DFT results

With MACE-MPA-0 (machine-learned potential), we obtain for a B2 ruthenium aluminide(110) slab in Pm-3m (t_film = 6.3 Å) a γ_surf of 2.27 J/m^2.